Computed values

When Cl atom loss from gaseous TiF2Cl to form TiF2 is calculated with B2GP-PLYP-D3(BJ)//ωB97X-D3(BJ) (remark: not checked against measurements), the 0 K bond dissociation energy is 4.76 eV. We ran PBEsol + Landauer transport on the N impurity in a Σ3 [1-10](112) symmetric tilt boundary of FCC Cu (interstitial, 6.39 solute atoms per nm²) (remark: the same calculation in r2SCAN missed its lab check on pure metals' clean boundaries; the solute changed the boundary's structure; may not be converged) and found that its RA_doped − RA_clean is 0.7 fΩ m², its specific resistance (resistance × area) is 0.804 fΩ m², its average electron reflection coefficient is 47.6 % and its area-normalized Landauer conductance is 0.5919 ×10¹⁵ S/m². We ran rev-vdW-DF2//r2SCAN+rVV10 on the reaction O-H* + Mo(NtBu)2(NMe2)2 → O-Mo(NtBu)2(NMe2)* + HNMe2 (Mo(NtBu)2(NMe2)2 = bis(tert-butylimido)bis(dimethylamido)molybdenum) at a full inhibitor layer of bis(dimethylamino)dimethylsilane (bound by SiMe2(NMe2)2 + H* → SiC4H12N* + C2H7N; 2.1 per nm²) on amorphous SiO2 with 4.1 OH per nm² (1.45 nm² cell) (remark: not checked against measurements; from a constrained structure, not a true saddle; one patch of a glass that a learned potential made; the slab has a lower form) and found that its transition-state level, with the zero of energy at the separated reactants is 0.33 eV and its activation barrier from the adsorbed state is 1.06 eV. When an O atom (bonded to 2 In and 1 Ga; 3.14 Å from the defect) at interstitial H (charge +1; as a hydroxyl; nearest metals In at 2.4 Å, In at 2.8 Å, In at 2.8 Å, In at 2.9 Å and Ga at 3.0 Å) in amorphous indium gallium zinc oxide with an atomic ratio of In:Ga:Zn = 4:1:1 is calculated with DFT-r2SCAN (remark: such values missed their lab check; a learned potential made the glass), the C_Q(¹⁷O) is 5.24 MHz and the quadrupolar asymmetry is 0.36. We ran harmonic transition-state theory on rev-vdW-DF2 on the reaction Mo(N(CH3)2)2(NH2)* + H* → Mo(N(CH3)2)(NH2)* + HN(CH3)2* on Mo/N-terminated β-Mo2N(001) (remark: this method missed its lab check on barriers; the saddle is only one stage's, and another may be higher; DFT didn't follow the whole path) and found that its log10 of the forward rate coefficient in s⁻¹ per surface site at 200 °C, for unit coverages of the reactants is -4.2, its log10 of the forward rate coefficient in s⁻¹ per surface site at 300 °C, for unit coverages of the reactants is -1.1, its log10 of the forward rate coefficient in s⁻¹ per surface site at 400 °C, for unit coverages of the reactants is 1.0 and its log10 of the reverse rate coefficient in s⁻¹ per surface site at 300 °C, for unit coverages of the reacting species is 0.9. When wurtzite Al0.67Sc0.33N with Ge on 18.8% of the cation sites and compensating vacancies on 6.25% of the cation sites (stress-free, one quasi-random Al20Sc16Ge9N48 cell, single domain) is calculated with DFT (LDA) (remark: the same calculation in r2SCAN+rVV10 missed its lab check), the piezo coefficient d33 is 25.3 pm/V, the piezo coefficient d31 is -8.8 pm/V, the piezo coefficient d15 is -2.7 pm/V and the effective piezoelectric coefficient d33,f of a clamped film along c is 14.30 pm/V. When a Si atom (bonded to 1 O at 1.64 Å and 3 Si at 2.44 to 2.48 Å; 1.4 Å from the defect's centre; 1.3 Å into the Si from the interface) at an O vacancy (charge 0; 0.9 Å into the Si from the interface) in a stack of SiO2 on Si(001) (model 2) is calculated with HSE06 ΔSCF (remark: atoms' shifts narrowly missed their lab check; one small model of the interface; the frozen core made Si's shifts 12% too large in test molecules), the Si 2p binding energy shift with respect to the average in the interior of defect-free silicon is 1.20 eV. When the ligand transfer O* + SO2Cl2 → O-SO2Cl* + Cl*, which hands Cl to a top Ti atom (originally bonded to 5 O) on pristine rutile TiO2(110) (1.15 nm² cell) is calculated with r2SCAN+rVV10 (remark: not checked against measurements; sensitive to the slab's thickness), the E_ads of the reactant prior to reaction (more negative = stronger binding) is -1.00 eV and the reaction energy from the separated reactants to the product is -2.36 eV. We ran r2SCAN on r2SCAN+rVV10 geometries on free-standing rs-MgO(100) (bulk space group Fm-3m, thickness of 8 cation layers) (at -2% biaxial strain, bare) (remark: not checked against measurements) and found that its surface energy σ (mean of both faces, relative to the equally strained crystal) is 1.0 J m-2, its energy relative to the bulk rock salt (Fm-3m) phase without strain is 152.8 meV per cation, its energy of the equally strained crystal that it was cut from relative to the bulk rock salt (Fm-3m) phase without strain is 21.5 meV per cation and its absolute difference in E_vac between the top and bottom surfaces is 0.00 eV. We ran ωB97M-V/C-PCM//B3LYP-D4 on the aqueous cleavage of the Si-N bond of Si(NH2)F2-NHSiH3 (a cluster model of silicon nitride) by HF2⁻ (3 further explicit waters, etchant at 1 mol/L, associative path) (remark: this method missed its lab check) and found that its free energy of the pre-reaction complex with respect to the isolated reactants at 25 °C is 31.3 kJ/mol, its relative Gibbs energy of TS1 (Si-F bond forming and H transfer, 25 °C, separated reactants taken as zero) is 37.9 kJ/mol, its Gibbs energy change from the separated reactants to the first intermediate (adduct) at 25 °C is 1.9 kJ/mol, its G_rel of the 2nd TS (2 H transfers, T = 25 °C, zero at isolated reactants) is 35.5 kJ/mol, its G_rel of intermediate 2 (adduct, 25 °C, reference: reactants at infinite separation) is 8.4 kJ/mol and its G(product complex) − G(separated reactants) at 25 °C is -87.5 kJ/mol. When the gas-phase DEA reaction SiFCl2Br + e⁻ → SiFCl2 + Br⁻ is calculated with ωB97M-V//ωB97X-D3(BJ) (remark: not checked against measurements), the thermodynamic threshold energy at 0 K is 0.80 eV. We ran DFT-r2SCAN on the metal stack of fcc Ir(111), 4 atomic planes of hexagonal close-packed Ru(0001), and fcc Ir(111) (listed from the bottom up, strained by up to 0.4%, close-packed rows parallel, the two leads aligned) (remark: an idealized interface) and found that its interlayer distance between the lower Ir and Ru is 2.17 Å and its Ir–Ru distance of closest approach between the Ru interlayer and the Ir beneath it is 2.68 Å. When B on Ga's site in wurtzite GaN (P63mc) (in its lowest form at each charge) is calculated with DFT-r2SCAN (remark: one charge would lose its carrier to a band; not checked against measurements), the trap level Et − Ev (0/+) is -0.42 eV, the pressure derivative of the (+1/0) level position above the valence-band maximum is -42 meV/GPa and the pressure coefficient of EC − ε(+1/0) is 77 meV/GPa. When Ru(CH3C(CH2)CH3)Cl(CO)3* → RuCl(CO)3* + CH3C(CH2)CH3* on the Al-terminated RuAl(100) surface is calculated with optB88-vdW//rev-vdW-DF2 (remark: the same calculation in rev-vdW-DF2 missed its lab check; only an estimate, as no saddle converged), the ETS − EIS, with the adsorbed reactant as initial state is 0.27 eV. We ran ωB97X-D3(BJ) on gaseous WCl6 (name: tungsten hexachloride) and found that its central atom–ligand distance d(W–Cl) is 2.275 Å, its smallest angle between two W–Cl bonds at the same W atom is 90 ° and its ∠(Cl–W–Cl)_max is 180 °. We ran DFT-PBEsol on atomic O_ads on the (111) face of cubic nickel (Fm-3m) (unreconstructed, with the A step (close-packed, with a square microfacet), on the vicinal (557) surface with terraces 12.0 Å wide, one O per 7.3 Å of step, with O in the terrace's middle, bonded to 1 Ni of the terrace) (remark: not checked against measurements; on a coarse k-mesh; may be a saddle) and found that its relative energy (lowest-energy mid-terrace site set to zero) is 2.02 eV. When the intrinsic stacking fault on (111) in a random zinc-blende GaAs0.5Sb0.5 alloy (without segregation) is calculated with HSE06 on r2SCAN geometries (remark: the same calculation in r2SCAN missed its lab check), the stacking-fault energy γSF is 40.4 mJ/m². When Ti in place of one Co atom 0.1 Å below the Co/Si-terminated CoSi(100) surface is calculated with rev-vdW-DF2, the perpendicular height of titanium measured from the outermost atoms of the clean surface is 0.47 Å, the displacement Δr of Ti from its nominal lattice site is 0.53 Å, the minimum Ti–Si interatomic distance is 2.49 Å, the minimum Ti–Co interatomic distance is 2.82 Å, the QTAIM charge of Ti is 1.11 e and the Δr_max (host atoms) is 0.21 Å. When a freestanding (110)-oriented cubic fluorite CeO2 (Fm-3m) film 8 cation layers thick (with 2 × (O replaced by NH) on each face per 42 Å² cell) is calculated with one-shot HSE06 on r2SCAN+rVV10 orbitals and geometries (remark: not checked against measurements; sensitive to the arrangement of H), the ionization potential change ΔI compared with the bare slab (bulk valence band top to vacuum level, both faces averaged) is 0.01 eV. We ran B2GP-PLYP-D3(BJ)//ωB97X-D3(BJ) on the gas-phase dissociation tmeda → (CH3)2NCH2CH2N(CH2)CH3 + H (parent molecule: tetramethylethylenediamine) (remark: not checked against measurements) and found that its 0 K bond dissociation energy is 3.78 eV. We ran ωB97X-D3(BJ) on gaseous BBrI⁺ (singlet, cation of: bromoiodoboron) and found that its zero-point energy is 0.124 eV. We ran PBEsol on HSE06 geometries on a N interstitial defect in monoclinic IGZO (P2/m) (Ga and Zn ordered in rows, charge +2, spin 1/2, about Cs symmetry, nucleus: Ga with 5 O at 1.83 to 2.09 Å, 2.47 Å from the atom with the most spin) and found that its integrated spin magnetization in the atom's Voronoi volume is 0.000 electrons. When a full inhibitor layer of acetic acid (bound by AcOH → C2H3O2* + H*) on clean (001) surface of C54-type TiSi2 (1.57 nm² cell, 3.2 molecules per nm²) is calculated with rev-vdW-DF2//r2SCAN+rVV10 (remark: r2SCAN+rVV10 missed its lab check on layers' densities and losses; the slab has a lower form), the reaction energy per molecule, averaged over the layer is -2.21 eV and the ΔE for re-adding the most weakly bound molecule to the layer is -2.20 eV. When B migration by the interstitial mechanism in diamond cubic Si (Fd-3m) (path: the lowest for long-range travel, charge +1) is calculated with DFT-HSE06 (remark: a rival form or path lies close; the same calculation in r2SCAN missed its lab check), the lowest eigenvalue of the saddle-point elastic dipole tensor relative to the orientation-averaged ground state (positive for lattice expansion) is 7.4 eV, the middle eigenvalue of ΔP = P_saddle − ⟨P_ground state⟩, with ⟨ ⟩ the average over orientations (positive for lattice expansion) is 7.4 eV and the largest principal value of the saddle-point elastic dipole tensor relative to the orientationally averaged ground-state dipole tensor (positive for lattice expansion) is 14.3 eV.